DFT results

## Pd2Cu2Au in C2/m
r2SCAN results
mean Bader charge (Pd): -0.14 e
mean Bader charge (Cu): 0.30 e
mean Bader charge (Au): -0.32 e

## ZrPd₆Pt₂ in P4₂/mnm
r2SCAN results
mean Bader charge (Zr): 1.90 e
mean Bader charge (Pd): -0.14 e
mean Bader charge (Pt): -0.54 e